{"formula": "α-cristobalite SiO2(101) with 4.9 single silanols per nm²", "case": "reaction O-Co(iPr-amd)* + HCOOH → O-Co(O2CH)* + HiPr-amd (co-reactant's ligand exchange; following O-H* + Co(iPr-amd)2 → O-Co(iPr-amd)* + HiPr-amd; the grafted Co is bonded to one O and one OH of the surface; iPr-amd = N,N'-diisopropylacetamidinato), 1.63 nm² cell", "xc": "r2SCAN+rVV10", "remark": "the reference surface isn't in its lowest form; the reference surface relaxed to a lower form", "Bader charge on the reacting Co atom in the transition state [e]": 1.31, "Bader charge on the reacting H atom in the transition state [e]": 0.61}